Computed values

According to r²SCAN, K impurity in cubic RuSi (Pm-3m) (Δμi ≤ 0 and vacancy E_f ≥ 0 as the only bounds on the rich limits, no limits from other compounds) (remark: this method missed its lab check; may not be converged with the cell's size; this route is in doubt) has an activation energy for Ru-vacancy-mediated diffusion at equilibrium under Ru-rich conditions, referenced to the most stable site of 6.25 eV, an equilibrium activation energy for diffusion by the Si vacancy mechanism, relative to its most stable site (Ru-rich limit) of 2.06 eV, an equilibrium activation energy for diffusion by the Ru vacancy mechanism, relative to its most stable site (Si-rich limit) of 5.44 eV and an activation energy for Si-vacancy-mediated diffusion at equilibrium under Si-rich conditions, referenced to the most stable site of 2.33 eV.